Calculated properties

[r²SCAN] La4BaSi3O13 in P6_3: bulk modulus = 121 GPa
[r²SCAN] (101)-oriented Ti6Ge5 surface in Ibam: workfunction = 4.09 eV
[r²SCAN] Ru2Co15Lu2 in Cm: density = 9.86 g/cm3, ΔE vs. competing phases = 33 meV/atom, energy of cohesion = 4.92 eV atom⁻¹, Fermi-level density of states = 0.66 per eV per atom
[r2SCAN+U] AgCuFeCrO4 in P2/m (remark: the magnetic order is undecided): net magnetization = 0.25 μB/atom